According to r2SCAN, O at the coincidence interface of Cu(111) with Ta-terminated WC-type TaN(0001) (one solute atom per 0.66 nm², matched at 4:3 surface cells, rotated by 30°, TaN strained by -0.6% and -0.6%) (remark: not checked against measurements; an idealized interface, with no sites tried inside the TaN) has a lowest segregation energy, referenced to an interstitial site in bulk Cu (negative values favour segregation) of -2.80 eV.

At the r2SCAN level, O at the Σ13 (510)[001] symmetric tilt grain boundary in fcc Cu (one solute atom per 0.98 nm²) (remark: this method missed its lab check) shows a lowest segregation energy, referenced to an interstitial site in bulk Cu (negative values favour segregation) of -1.34 eV.

At the r2SCAN level, O at the coincidence interface of Cu(001) with TiN(001) (substituting on the most compressed Cu site, one solute atom per 0.83 nm², matched at 13:9 surface cells, rotated by 33.7°, TiN strained by 1.5% and 1.5%) (remark: not checked against measurements; an idealized interface, with no sites tried inside the TiN) shows an impurity segregation energy, bulk Cu interstitial site as zero (negative = exothermic segregation) of -0.54 eV.

At the RPBE level, H at the Cu(111)‖3C-SiC(111) coincidence interface, SiC being Si-terminated (solute coverage 1 atom per 0.72 nm², 13:9 coincidence cell, 13.9° rotation, SiC strained -1.4% and -1.4%) (remark: not checked against measurements; an idealized interface, with no sites tried inside the SiC) shows a lowest segregation energy, referenced to an interstitial site in bulk Cu (negative values favour segregation) of -0.15 eV.